Calculations on tetragonal Ti₅AgAl₄ (space group P4/mmm, no. 123) with r2SCAN yield a DOS at EF of 0.62 per eV per atom.
Calculations on tetragonal ZrPd₉Te₂ (space group P4/mmm, no. 123) with r2SCAN yield a DOS at EF of 0.56 per eV per atom.
Calculations on tetragonal CrPt₈ (space group I4/mmm, no. 139) with r2SCAN yield a DOS at EF of 1.48 per eV per atom.
Calculations on monoclinic BaPd₃Te₂ (space group C2/m, no. 12) with r2SCAN yield a DOS at EF of 0.47 per eV per atom.
Calculations on orthorhombic BaZnBi₃ (space group Pmn2₁, no. 31) with r2SCAN+rVV10 yield a DOS at EF of 0.34 per eV per atom.
With r2SCAN, we obtain for rhombohedral ZrV₆Sn₄ (space group R3̄m, no. 166) a DOS at EF of 0.44 per eV per atom.
Calculations on monoclinic Sr₂AgAu₆Si (space group C2/m, no. 12) with r2SCAN yield a DOS at EF of 0.36 per eV per atom.
Calculations on tetragonal Pd₇AsP₂ (space group I4/mmm, no. 139) with r2SCAN yield a DOS at EF of 0.50 per eV per atom.
Calculations on rhombohedral SrW₆S₈ (space group R3̄, no. 148) with r2SCAN yield a DOS at EF of 0.60 per eV per atom.
Calculations on Hf2TiRh3 (space group Immm) with r2SCAN yield a DOS at EF of 0.44 per eV per atom.
With r2SCAN, we obtain for ZrTa2Nb6 (space group C2/m) a DOS at EF of 1.36 per eV per atom.
Calculations on orthorhombic Ca₃Au₄In₄ (space group Immm, no. 71) with r2SCAN yield a DOS at EF of 0.43 per eV per atom.